First-principles data

When the transition state of the gas-phase ligand exchange Rh(acac)(cod) + SiCl4 → Rh(cod)Cl + SiCl3OC(CH3)(CHC(CH3)(O)) (singlet path, step 2 of 2; acac: acetylacetonate, cod: 1,5-cyclooctadiene) is calculated with ωB97X-D3(BJ), the d(Rh–O) for the bond broken by the reaction is 2.14 Å, the MBO of the Rh–O bond that breaks in the reaction is 0.23, the d(Si–Cl) for the bond broken by the reaction is 2.76 Å, the MBO of the Si–Cl bond that breaks in the reaction is 0.33, the Rh-Cl bond distance (bond that forms during the reaction) is 2.37 Å and the Rh-Cl Mayer bond order (bond formed by the reaction) is 0.63.